First-principles data

HSE06 gives ScAl2CON in R-3m a formation enthalpy of -1.7 eV atom⁻¹.
HSEsol gives O24 Sb14 W1 in P1 a formation enthalpy of -1.3 eV atom⁻¹.